Simulation summary

AlCu<sub>2</sub>GaPd<sub>2</sub>Ti<sub>2</sub> [P-4m2]
functional: r²SCAN
remark: metallic, and in good metals electrons carry most of the heat
K/μ: 3.96
longitudinal sound velocity: 5.26 km s⁻¹
transverse wave speed c<sub>T</sub>: 2.29 km s⁻¹
mean sound velocity v<sub>m</sub>: 2.58 km s⁻¹
Debye temperature: 318 K
theoretical minimum κ<sub>L</sub>: 0.93 W/m·K

LaN<sub>4</sub>Y<sub>3</sub> [P2/c]
functional: r²SCAN
K/μ: 1.48
longitudinal sound velocity: 6.98 km s⁻¹
transverse wave speed c<sub>T</sub>: 4.16 km s⁻¹
mean sound velocity v<sub>m</sub>: 4.60 km s⁻¹
Debye temperature: 548 K
theoretical minimum κ<sub>L</sub>: 1.4 W/m·K